DFT results

| Formula | Case | Method | Remark | Energy measured from the monoclinic (P21/c) bulk and a reservoir of free H2O at 0 K [meV per cation] |
|---|---|---|---|---|
| a free-standing (112) film of 8 cation layers cut from tetragonal (P42/nmc) ZrO2 | indexed on a 3.6 × 3.6 × 5.2 Å cell, with 5 H2O taken up on each face per 37 Å² cell | PBEsol on r2SCAN+rVV10 geometries | not checked against measurements; it may have no barrier to the lower form; only metastable | -159.9 |